## Sb2FeGaO6 in #146
revPBE results
net magnetic moment μ: 0.50 μB per atom